Computed values

Compound	Symmetry	Case	Theory	Calculated electronic band gap [eV]
B2NP	P-4m2	-1% biaxial strain in the (001) plane	HSE06	1.45